Simulation summary

Q: What does DFT-r2SCAN give for K4Ba4Bi4HfSn3O24 in I4mm?
A: The shear modulus is 89 GPa and the Young's modulus is 219 GPa.

Task: estimate the r2SCAN+rVV10 result for TcW18S35 in P3m1, trigonal.
Answer: volume 18 Å³/atom

Q: What does DFT-HSE06 give for Na<sub>8</sub>Mg<sub>9</sub>Al<sub>6</sub>SiP<sub>16</sub> in P1, No. 1?
A: The calculated band gap is 2.4 eV.

Q: What does DFT-HSE06 give for Mg<sub>5</sub>Bi<sub>2</sub>Te<sub>2</sub> in P-3m1, No. 164?
A: The calculated band gap is 1.1 eV.